Simulation summary

[PET-MAD-S 1.6 (machine-learned potential)] WCu (space group P4/mmm), neutral H interstitial, 32-atom cell, Cu-rich: E_form = 0.48 eV
[SevenNet-0 (machine-learned potential)] Si (space group I-43m), neutral F interstitial, 46-atom cell, from the pure elements: E_form = -3.08 eV
[SevenNet-l3i5 (machine-learned potential)] Si13Sn (space group R3), neutral vacant Si site (site 1 of 5), 42-atom cell, Si-rich: E_form = 1.38 eV
[PBE] AsGa6P5 (space group P3m1), neutral H interstitial defect, 48-atom cell, from the pure elements (remark: doubtful: it includes the strain energy of another functional's geometry): E_form = 2.10 eV
[LDA] ordered Hf0.5Zr0.5O2 (space group P21/c), neutral vacant O site (next to 2 Hf and 1 Zr), 36-atom cell, from the pure elements: E_form = 7.53 eV
[PET-OMat-S (machine-learned potential)] ordered InAl0.75Ga0.25Se3 (space group R3), neutral vacant In site (site 3 of 4), 40-atom cell, from the pure elements: E_form = 3.18 eV
[PBEsol] Ru2ZnGe (space group P4/mmm), neutral Zn-on-Ge antisite, 32-atom cell, from the pure elements: E_form = 0.88 eV
[revPBE+D3(BJ)] ordered AlP0.25As0.75 (space group Cm), neutral vacant As site (site 4 of 4), 32-atom cell, from the pure elements (remark: doubtful: it includes the strain energy of another functional's geometry): E_form = 4.37 eV
[MACE-MPA-0 (machine-learned potential)] Hg6SSe2Te3 (space group P3m1), neutral Hg-on-Se antisite (site 2 of 2), 36-atom cell, from the pure elements: E_form = 1.35 eV
[PBE] Mo2TaW5 (space group Pm), neutral vacant W site (next to 1 Mo, 1 Ta and 6 W), 32-atom cell, from the pure elements (remark: doubtful: it includes the strain energy of another functional's geometry): E_form = 3.73 eV
[PBE] AgTi2 (space group I4/mmm), neutral Ag-on-Ti antisite, 27-atom cell, Ag-rich: E_form = 0.62 eV
[GFN1-xTB (tight binding)] face-centered cubic platinum, neutral native Pt interstitial, 27-atom cell, from the pure elements: E_form = 3.61 eV
[r2SCAN] LiMnPd2 (space group Fm-3m), neutral Mn-on-Pd antisite, 32-atom cell, from the pure elements (remark: doubtful: it includes the strain energy of another functional's geometry): E_form = 1.61 eV
[optB88-vdW] rutile-type iridium oxide, neutral vacant O site, 24-atom cell, Ir-rich (remark: doubtful: it includes the strain energy of another functional's geometry): E_form = 1.77 eV
[PBEsol] Ge3Si3N8 (space group Imm2), neutral O interstitial, 28-atom cell, from the pure elements: E_form = 1.66 eV
[r2SCAN+D4] Al2MgO6Si (space group P-3m1), neutral Mg-on-Si antisite, 40-atom cell, from the pure elements (remark: doubtful: it includes the strain energy of another functional's geometry): E_form = 2.34 eV